Task: estimate the r²SCAN result for SrY3S4 (Cmmm).
Answer: unscreened plasma frequency 4.91 eV, root-mean-square Fermi velocity 7.38 ×10⁵ m/s, electrical resistivity times electron MFP 15.9 ×10⁻¹⁶ Ω m², lowest plasma frequency ω_p 4.77 eV, largest intraband plasma frequency 5.11 eV and product of bulk resistivity and mean free path (ρ_0λ) along the optimal axis 15.0 ×10⁻¹⁶ Ω m²

Task: estimate the r²SCAN result for Ag9ZnAl2 (P4/mmm).
Answer: unscreened plasma frequency 7.53 eV, root-mean-square Fermi velocity 11.2 ×10⁵ m/s, electrical resistivity times electron MFP 10.2 ×10⁻¹⁶ Ω m², lowest plasma frequency ω_p 7.10 eV, largest intraband plasma frequency 7.74 eV and product of bulk resistivity and mean free path (ρ_0λ) along the optimal axis 9.62 ×10⁻¹⁶ Ω m²